First-principles data

Crystal	Symmetry	Case	Method	Remark	Result
tetragonal PdNaPS₄	I4/mcm	at 300 K	DFT (r2SCAN)	-	median speed (heat carriers along the worst direction) 1.6 km/s; median lifetime (heat carriers along the worst direction) 6.7 ps
rhombohedral Sr₆ScGaB₆O₁₈	R-3	at 600 K	DFT (r2SCAN)	-	lattice thermal conductivity 1.6 W/(m K); isotopically pure lattice thermal conductivity 1.6 W/(m K); lattice thermal conductivity in 100 nm grains 1.4 W/(m K); lattice thermal diffusivity 0.53 mm²/s; isochoric heat capacity 3.01 MJ/(m³ K); heat capacity weighted anharmonic linewidth percent of frequency 4.7
tetragonal Cd₄Te₂SeS	I-42m	-	r2SCAN+rVV10	without LO-TO splitting	top optical phonon 254 cm-1
triclinic CuAg₂PO₄	P1	-	DFT (r2SCAN)	signs depend on the cell's orientation	piezoelectric strain coefficient (d21) 2.0 pC/N; piezoelectric strain coefficient (d22) 4.2 pC/N; piezoelectric strain coefficient (d23) 1.9 pC/N; piezoelectric strain coefficient (d24) 14.8 pC/N; piezoelectric strain coefficient (d25) -17.3 pC/N; piezoelectric strain coefficient (d26) 9.2 pC/N
BiCuW2O8	P-1	electrons	HSE06 + spin-orbit coupling	-	Seebeck coefficient at 900 K (doping 1e+18 per cm³) -721 μV/K; Seebeck coefficient at 900 K (doping 1e+19 per cm³) -523 μV/K; Seebeck coefficient at 900 K (doping 1e+20 per cm³) -326 μV/K; Seebeck coefficient at 900 K (doping 1e+21 per cm³) -138 μV/K
triclinic PdP₃O₉	P-1	at 300 K	DFT (r2SCAN)	-	lattice thermal conductivity (a) 4.4 W/(m K); lattice thermal conductivity (b) 4.0 W/(m K); lattice thermal conductivity (c) 5.5 W/(m K)
tetragonal MgAs₄ (magnesium arsenide)	P4₁2₁2	-	r2SCAN + spin-orbit coupling	The undoped crystal's own electrons and holes change the coefficient by 10 μV/K or more up to 10¹⁸ per cm³ at 900 K, and the second set's often at heavier doping and lower temperature too. Those values hang on the gap, and on giving electrons and holes the same relaxation time. r2SCAN usually makes a gap too narrow. HSE06 gives these bands a gap of 1.45 eV	undoped Seebeck coefficient with scattering by density of states (600 K) -115 μV/K; undoped Seebeck coefficient with scattering by density of states (900 K) -226 μV/K
Ba2CaUO6	P21/c	-	DFT (r2SCAN)	-	rms displacement along one axis at 0 K (Ba) 0.039 Å; rms displacement along one axis at 0 K (Ca) 0.044 Å; rms displacement along one axis at 0 K (U) 0.025 Å; rms displacement along one axis at 0 K (O) 0.066 Å
cubic NdBa₂SbO₆	Fm-3m	-	DFT (r2SCAN)	has imaginary modes	electronic permittivity 4.00; refractive index 2.00; birefringence 0.000; reflectance below the gap 0.111; electronic polarisability 19.0 Å³ per formula unit; highest polar longitudinal frequency 717 cm-1
hexagonal Bi₂Ge₃O₉	P6₃/m	conduction-band electrons	HSE06 + spin-orbit coupling	-	Seebeck coefficient at 300 K (doping 1e+18 per cm³) -531 μV/K; Seebeck coefficient at 300 K (doping 1e+19 per cm³) -335 μV/K; Seebeck coefficient at 300 K (doping 1e+20 per cm³) -162 μV/K; Seebeck coefficient at 300 K (doping 1e+21 per cm³) -61 μV/K
monoclinic AgRhF₆ (silver rhodium fluoride)	P2₁/c	-	DFT (r2SCAN)	-	mean phonon frequency 278 cm-1; Debye temperature of the mean phonon frequency 533 K; widest phonon gap 107 cm-1; zero point energy 51.7 meV/atom; isochoric specific heat at 298 K 0.512 J/(g K)
Sc2OSe2	C2/m	electrons	HSE06 + spin-orbit coupling	-	Seebeck coefficient at 300 K (doping 1e+18 per cm³) -534 μV/K; Seebeck coefficient at 300 K (doping 1e+19 per cm³) -336 μV/K; Seebeck coefficient at 300 K (doping 1e+20 per cm³) -152 μV/K; Seebeck coefficient at 300 K (doping 1e+21 per cm³) -40 μV/K
monoclinic NiV₂S₄ (nickel vanadium sulfide)	C2/m	-	DFT (r2SCAN)	-	nearest neighbours (V–S) 2.34 Å; nearest neighbours (Ni–S) 2.38 Å
hexagonal YZn₃N₃ (yttrium zinc nitride)	P6₃/mmc	at 300 K	DFT (r2SCAN)	-	lattice thermal conductivity (a) 7.2 W/(m K); lattice thermal conductivity (b) 7.2 W/(m K); lattice thermal conductivity (c) 5.3 W/(m K)
tetragonal Ca-Mg-Au compound CaMgAu₅	I-4m2	-	PBEsol + spin-orbit coupling	-	resistivity at 300 K (a) 16 μΩ cm; resistivity at 300 K (c) 22 μΩ cm
beta-KSiH3	Pnma	holes	r2SCAN + spin-orbit coupling	-	Seebeck coefficient at 300 K (doping 1e+18 per cm³) 663 μV/K; Seebeck coefficient at 300 K (doping 1e+19 per cm³) 465 μV/K; Seebeck coefficient at 300 K (doping 1e+20 per cm³) 267 μV/K; Seebeck coefficient at 300 K (doping 1e+21 per cm³) 78 μV/K
tetragonal RbLiS (rubidium lithium sulfide)	P4/nmm	-	DFT (r2SCAN)	-	nearest neighbours (Li–S) 2.55 Å; nearest neighbours (Rb–Li) 3.32 Å
YBiO3	Pnma	electrons	r2SCAN + spin-orbit coupling	-	Seebeck coefficient at 300 K (doping 1e+18 per cm³) -680 μV/K; Seebeck coefficient at 300 K (doping 1e+19 per cm³) -482 μV/K; Seebeck coefficient at 300 K (doping 1e+20 per cm³) -288 μV/K; Seebeck coefficient at 300 K (doping 1e+21 per cm³) -111 μV/K
CHF2KO4S2	P21/c	-	r2SCAN+rVV10 and r2SCAN	-	electron Frohlich coupling 11.3; mean longitudinal polar phonon 41 meV
HfPtAl	P-62m	-	PBEsol + spin-orbit coupling	-	plasma energy 2.9 eV; root mean square Fermi speed 0.32 ×10⁶ m/s; coupling weighted logarithmic mean phonon energy 8.6 meV; coupling weighted root mean square phonon energy 13 meV; lambda times mean square phonon energy 100 meV²; phonon energy below which half of lambda lies 7.3 meV
tetragonal MgInAlS₄ (magnesium indium aluminum sulfide)	I-4	at 300 K	DFT (r2SCAN)	-	frequency below which heat is carried in 100 nm grains (50%) 53 cm-1; frequency below which heat is carried in 100 nm grains (90%) 127 cm-1
hexagonal Na-Ba-Bi compound NaBaBi	P-62m	-	HSE06 + spin-orbit coupling	-	undoped conductivity over relaxation time (300 K) 7.3e-05 ×10¹⁸ per Ω m s; undoped conductivity over relaxation time (600 K) 0.022 ×10¹⁸ per Ω m s; undoped conductivity over relaxation time (900 K) 0.19 ×10¹⁸ per Ω m s
orthorhombic LaMg₂VN₄ (lanthanum magnesium vanadium nitride)	Pmn2₁	-	DFT (r2SCAN)	signs depend on the cell's orientation	piezoelectric strain coefficient (d15) 2.7 pC/N; piezoelectric strain coefficient (d24) 16.6 pC/N; piezoelectric strain coefficient (d31) 6.7 pC/N; piezoelectric strain coefficient (d32) 1.8 pC/N; piezoelectric strain coefficient (d33) -7.1 pC/N
hexagonal FeLa₃SiS₇	P6₃	-	DFT (r2SCAN)	-	mean on site force constant (La) 113 N/m; mean on site force constant (Fe) 35 N/m; mean on site force constant (Si) 305 N/m; mean on site force constant (S) 121 N/m
tetragonal AgInTe₂ (silver indium telluride)	P-4m2	hole-type charge carriers	r2SCAN + spin-orbit coupling	The undoped crystal's own electrons and holes change the coefficient by 10 μV/K or more up to 10¹⁸ per cm³ at 300 K, up to 10¹⁹ at 600 K and up to 10²⁰ at 900 K, and the second set's often at heavier doping and lower temperature too. Those values, of which some even have their sign reversed, hang on the gap, and on giving electrons and holes the same relaxation time. r2SCAN usually makes a gap too narrow. HSE06 gives these bands a gap of 0.45 eV	highest power factor over relaxation time (with a coefficient of at least 100 microvolt per K, 300 K) 5.1 ×10¹⁰ W/(m K² s); highest power factor over relaxation time (with a coefficient of at least 100 microvolt per K, 600 K) 18 ×10¹⁰ W/(m K² s)
CaCuGe2O6	P21/c	-	r2SCAN and HSE06	-	highest polar longitudinal frequency 885 cm-1
hexagonal La₃CuSnS₇ (lanthanum copper tin sulfide)	P6₃	-	DFT (r2SCAN)	without LO-TO splitting	top optical phonon 385 cm-1
monoclinic AlGa₂AsTe₃	Cm	hole-type charge carriers	r2SCAN + spin-orbit coupling	The undoped crystal's own electrons and holes change the coefficient by 10 μV/K or more up to 10¹⁹ per cm³ at 600 K and up to 10¹⁹ at 900 K, and the second set's often at heavier doping and lower temperature too. Those values, of which some even have their sign reversed, hang on the gap, and on giving electrons and holes the same relaxation time. r2SCAN usually makes a gap too narrow. HSE06 gives these bands a gap of 0.75 eV	highest power factor over relaxation time (300 K) 8.8 ×10¹⁰ W/(m K² s); highest power factor over relaxation time (600 K) 20 ×10¹⁰ W/(m K² s); highest power factor over relaxation time (900 K) 28 ×10¹⁰ W/(m K² s)
CrB-type SrGe	-	-	DFT (r2SCAN)	-	highest phonon energy 25 meV
Al2HfO5	Cmcm	electrons	r2SCAN + spin-orbit coupling	-	highest power factor over relaxation time (300 K) 15 ×10¹⁰ W/(m K² s); highest power factor over relaxation time (600 K) 29 ×10¹⁰ W/(m K² s); highest power factor over relaxation time (900 K) 40 ×10¹⁰ W/(m K² s)
NaLiSe	Pnma	-	DFT (r2SCAN)	-	static permittivity 9.5
rhombohedral Sr₃CaPtO₆ (strontium calcium platinum oxide)	R-3c	-	DFT (r2SCAN)	-	rms displacement at 298 K (Sr, c) 0.076 Å; rms displacement at 298 K (Sr, perpendicular to c) 0.075 Å; rms displacement at 298 K (Ca, c) 0.063 Å; rms displacement at 298 K (Ca, perpendicular to c) 0.077 Å; rms displacement at 298 K (Pt, c) 0.052 Å; rms displacement at 298 K (Pt, perpendicular to c) 0.055 Å